Calculated properties

formula  symmetry  system  theory  calculated minimum direct energy gap [eV]
RbHS  Cmcm  at 1.5 GPa  HSE06  4.309